Task: estimate the PBE0-D3(BJ) on r2SCAN+rVV10 geometries result for the reaction Si-C + HF → Si-F + H-C of one molecule with one Si-C bond in a-SiC:H (42 at.% H, Si40C44H60) (attack at Si in 4-fold C coordination, breaking a typical 1.92 Å bond to C, which has 2 H and 2 Si nearest neighbors and bond angles of 103°, 109° and 120° with that bond) (remark: the glass is a bond-switching model).
Answer: theoretical Eg (Γ point, unreacted cell without the molecule) 4.47 eV, theoretical HOMO–LUMO gap of the reactant-complex cell at Γ 4.43 eV and theoretical supercell band gap at Γ in the product state 4.26 eV

Task: estimate the ωB97X-D3(BJ) result for gaseous InHEt⁻ (singlet, anion of: ethylhydridoindium).
Answer: ZPE correction 1.815 eV

Q: What does CCSD(T)//ωB97X-D3(BJ) give for the removal of one oxygen atom from an isolated MoO2I molecule to leave MoOI (remark: not checked against measurements; some of this molecule's thresholds have a large triples correction)?
A: The BDE(0 K) is 6.35 eV.

Task: estimate the harmonic transition-state theory on optB88-vdW//rev-vdW-DF2 result for the reaction NbH(Cp)* → Nb(Cp)* + H* on Si-terminated NbSi2(10-12) (remark: the same calculation in rev-vdW-DF2 missed its lab check on barriers).
Answer: log10(k1/s⁻¹), forward step, T = 200 °C 7.9, log10(k1/s⁻¹), forward step, T = 300 °C 8.8, log10(k1/s⁻¹), forward step, T = 400 °C 9.5 and log10 of the backward rate constant in site⁻¹ s⁻¹ at 300 °C and unit coverages 8.1

Task: estimate the DLPNO-CCSD(T)/CBS//B3LYP-D4 plus ωB97M-V/SMD solvation result for the reaction SiH2(OH)-Si(OH)3 + HF2⁻ (Si-Si cleavage, aqueous, Si cluster model) (associative attack at 1 molar etchant, with 3 more water molecules included explicitly) (remark: this method missed its lab check; B3LYP-D4 and ωB97M-V disagree, so the saddle may be misplaced).
Answer: activation free energy at 25 °C (largest rise from the reactants or any earlier minimum) 89.7 kJ/mol and log10 of the pseudo-first-order Eyring rate constant per bond in s⁻¹ at 25 °C and 1 mol/L etchant -2.9

Q: What does r2SCAN+rVV10 give for single Pt atom on freestanding 1T-SnS2 monolayer with two S vacancies at nearest sites on opposite faces (remark: this method missed its lab check)?
A: The depth of the deepest binding site below the free-atom energy (positive if bound) is 6.61 eV, the transition-state energy for penetration relative to the free atom is -4.73 eV, the energy relative to bulk Pt at its deepest site is -0.50 eV, the transition-state energy of through-layer migration, bulk platinum as reference is 1.38 eV, the ΔE at the most stable site, relative to an adatom on the defect-free sheet is -1.64 eV and the energy relative to an adatom on the pristine sheet at the transition state for passing through is 0.24 eV.

Q: What does HSE06 + Boltzmann transport with a constant mean free path give for rhombohedral phosphorus (at the r2SCAN equilibrium geometry) (remark: not checked against measurements; without dispersion, so weakly bound layers or chains may lie too far apart)?
A: The three-axis average of the transverse orbital MR at a field-mean free path product of 100 T nm is 4.6 %, the three-axis average of the transverse orbital MR at a field-mean free path product of 1000 T nm is 140 %, the ordinary (orbital) longitudinal magnetoresistance averaged over three axes at a field–mean-free-path product of 100 T nm is 1.9 % and the ordinary (orbital) longitudinal magnetoresistance averaged over three axes at a field–mean-free-path product of 1000 T nm is 40 %.

Task: estimate the r2SCAN+rVV10 result for a Ta atom (in C10H28N5Ta; bonded to 5 N, and to O of the surface) of reacted Ta(NMe2)5 (split into C10H28N5Ta (on Ir and O) and 2 × H (on Ir)) on Ir(111) with a quarter monolayer of O adsorbed at fcc hollows in a (2×2) pattern (surface concentration Γ = 0.98 nm⁻²) (remark: other products may be lower).
Answer: shortest Ta-N bond distance 2.00 Å, largest bonded Ta–N distance 2.44 Å, Ta–O(surf) bond length 1.99 Å and perpendicular height above the outermost heavy atom of the adsorbate-free substrate 2.4 Å

Task: estimate the HSE06 (relaxed in HSE06) result for a substitutional nitrogen impurity (N_O) in amorphous In-Ga-Zn-O of composition In:Ga:Zn = 2:2:1 (on a host O site, original nearest neighbours Ga (1.83 Å), Ga (1.99 Å) and In (2.14 Å)) (remark: a learned potential made the glass; not checked against measurements, and a related check on crystals missed; one site in one model).
Answer: (0/+) level's depth below the conduction band minimum 1.29 eV, (-/0) level's depth below the conduction band minimum 0.63 eV, (-/+) level relative to the valence band maximum 1.45 eV, (0/+) level relative to the valence band maximum 1.12 eV and (-/0) level relative to the valence band maximum 1.78 eV

Task: estimate the rev-vdW-DF2 result for rhombohedral vanadium triiodide (R-3) (remark: not checked against measurements; open d shells are described poorly without a U).
Answer: harmonic formation free energy at 200 °C relative to solid V and gaseous I2 at 1 bar -0.484 eV per atom, harmonic formation free energy at 300 °C relative to solid V and gaseous I2 at 1 bar -0.425 eV per atom and harmonic formation free energy at 400 °C relative to solid V and gaseous I2 at 1 bar -0.367 eV per atom

Q: What does DD-r2SCAN give for interstitial B in monoclinic HfO2 (P21/c) (net spin 1 μB at charge +2 and 0 μB at charge +1, in a metastable form at charge +2) (remark: one charge is never the lowest (negative U))?
A: The configuration coordinate displacement ΔQ for the +2/+1 transition is 2.74 amu^½ Å and the maximum atomic displacement between charge states +2 and +1 is 0.17 Å.

Q: What does LAK ΔSCF on r2SCAN geometries give for a Mo atom (bonded to 1 O at 2.21 Å, 8 Mo at 2.53 to 3.30 Å and 1 Al at 2.78 Å; 2.0 Å from the defect's centre; in the electrode's outer plane) at an O vacancy (1.2 Å outside the electrode's outer plane) in a stack of Mo(110)/a-Al2O3/Mo(110) stack with 6.2 extra O atoms per nm² (remark: atoms' shifts narrowly missed their lab check; one small model of the interface; the stack has a lower, rebuilt form)?
A: The Mo 3d core-level shift (CLS) referenced to the same atom in the defect-free cell is -0.27 eV.